First-principles data

r²SCAN gives Al1 Ga2 N4 Sc1 (P2/m, monoclinic) an effective mass of electrons of 0.30 m_e.
r²SCAN gives Mg5 S2 Se2 Te2 Zn1 (P1, triclinic) an effective mass of electrons of 0.22 m_e.
PBEsol predicts that KTaN2 (I-42d) has an effective mass of electrons of 0.58 m_e.
MGGAC predicts that magnesium orthogermanate (Fddd, orthorhombic) has an effective mass of electrons of 0.36 m_e.
r2SCAN+D3(BJ) predicts that Ge1 Hf1 O8 Sn2 (Cmm2, orthorhombic) has an effective mass of electrons of 0.30 m_e.
PBEsol predicts that Cs1 Sc1 Se2 (R3m, rhombohedral) has an effective mass of electrons of 0.59 m_e.
r2SCAN+D3(BJ) predicts that Ca1 I6 Mg2 (C2/m, monoclinic) (remark: doubtful) has an effective mass of electrons of 0.78 m_e.
TASK gives CsTlI2 (R3m) an effective mass of electrons of 0.54 m_e.